Relaxed structures from a DFT study of an ordered monolayer of the alkene C20H40 (Si-H* + R-CH=CH2 → Si-CH2CH2R*, R = octadecyl) on Si(111), with one H on each top Si atom

They can include metastable forms, forms that only their symmetry keeps from distorting, and reference structures, such as a clean host or a free molecule. Many lattices were held, and may come from another functional. Learned potentials proposed many of the starting structures, and made any amorphous part.

A slab (40 C, 86 H and 18 Si atoms), relaxed in rev-vdW-DF2 with the first 9 atoms held:
144
Lattice="-5.7655 3.3287 0 -5.7655 -3.3287 0 0 0 54" pbc="T T F"
H -3.844 -2.219 1
H -5.766 1.11 1
H -1.922 1.11 1
Si -3.844 -2.219 2.496
Si -5.766 1.11 2.496
Si -1.922 1.11 2.496
Si -7.687 0 3.28
Si -3.844 0 3.28
Si 0 0 3.28
Si -7.683 -0.002 5.637
Si -3.845 -0.003 5.637
Si -0.011 -0.002 5.639
Si -9.612 -1.106 6.411
Si -5.762 -1.113 6.439
Si -7.697 2.212 6.442
Si -5.755 -1.121 8.801
Si -7.698 2.196 8.806
Si -3.867 2.225 8.757
Si -1.937 1.11 9.531
Si -9.612 1.095 9.617
Si -5.767 1.094 9.575
H -7.703 -2.188 11.044
C -9.655 0.958 11.535
C -5.617 1.278 11.471
H -4.532 1.364 11.672
H -6.009 2.292 11.685
H -4.955 -2.504 11.807
H -9.18 -0.01 11.786
H -2.203 -1.158 12.186
H -3.717 -0.291 12.169
H -7.299 0.171 12.334
C -3.275 -1.269 12.408
H -5.784 -0.709 12.363
C -6.217 0.296 12.487
C -3.476 -1.586 13.894
C -5.916 0.861 13.876
H -4.828 1.035 13.927
H -6.346 1.876 13.911
H -4.559 -1.705 14.077
H -8.811 0.745 14.096
H -1.817 -0.442 14.723
H -3.328 0.428 14.712
C -2.9 -0.573 14.89
C -6.343 0.112 15.143
H -5.905 -0.901 15.174
H -7.436 -0.041 15.169
C -3.137 -0.97 16.349
H -4.801 1.076 16.289
H -6.317 1.934 16.283
C -5.89 0.921 16.362
H -4.219 -1.086 16.526
H -8.474 1.359 16.533
H -1.474 0.145 17.192
H -2.988 1.031 17.187
C -2.562 0.023 17.362
C -6.21 0.364 17.75
H -5.777 -0.648 17.871
H -7.302 0.23 17.871
H -4.588 1.438 18.683
H -6.1 2.305 18.684
C -2.805 -0.389 18.815
C -5.672 1.301 18.835
H -3.886 -0.509 18.989
H -8.142 1.94 18.991
H -6.909 -2.608 19.649
H -8.428 -1.725 19.652
C -2.23 0.599 19.829
C -5.921 0.864 20.278
H -5.485 -0.139 20.451
H -7.008 0.743 20.453
H -4.264 1.987 21.086
H -5.775 2.86 21.09
C -2.461 0.196 21.285
C -5.342 1.865 21.281
H -2.03 -0.802 21.468
H -3.541 0.078 21.471
H -6.555 -2.013 22.082
H -8.071 -1.126 22.086
C -7.64 -2.129 22.277
C -5.55 1.496 22.75
H -5.108 0.5 22.951
H -6.632 1.377 22.957
H -9.639 -0.681 23.489
H -11.152 0.191 23.494
C -2.088 0.827 23.744
C -4.949 2.531 23.705
H -1.659 -0.17 23.942
H -3.165 0.718 23.948
H -6.165 -1.369 24.494
H -7.678 -0.479 24.5
C -7.247 -1.479 24.707
C -5.137 2.197 25.186
H -4.699 1.201 25.402
H -6.217 2.088 25.408
H -4.957 -2.427 25.907
H -9.214 0.018 25.899
C -10.288 -0.089 26.123
C -7.444 -1.821 26.183
H -1.245 0.516 26.395
H -2.754 1.398 26.399
H -5.754 -0.67 26.9
H -7.272 0.213 26.908
C -6.834 -0.781 27.124
C -10.471 -0.413 27.607
H -4.266 1.923 27.827
H -5.784 2.807 27.833
H -4.527 -1.705 28.32
H -8.783 0.743 28.315
C -9.857 0.635 28.538
C -7.016 -1.107 28.607
H -6.576 -2.094 28.824
H -8.09 -1.219 28.831
H -5.326 0.053 29.312
H -6.846 0.934 29.316
C -6.405 -0.058 29.537
C -10.04 0.312 30.022
H -9.6 -0.681 30.242
H -11.119 0.201 30.246
H -4.103 -0.981 30.74
H -8.357 1.47 30.735
C -3.665 -1.97 30.956
C -6.588 -0.378 31.021
H -6.151 -1.367 31.239
H -7.662 -0.488 31.242
H -4.898 0.779 31.735
H -6.418 1.66 31.738
C -5.978 0.667 31.956
C -9.614 1.032 32.439
H -4.928 -2.409 32.662
H -9.174 0.04 32.656
H -2.167 -1.141 33.147
H -3.678 -0.266 33.154
C -3.238 -1.251 33.375
C -6.167 0.335 33.437
H -5.729 -0.653 33.645
H -7.241 0.218 33.647
H -4.478 1.479 34.222
H -6.01 2.372 34.215
C -5.565 1.376 34.379
C -3.424 -1.581 34.856
H -4.492 -1.652 35.12
H -8.73 0.779 35.111
H -5.726 1.108 35.435
H -2.969 -0.815 35.503
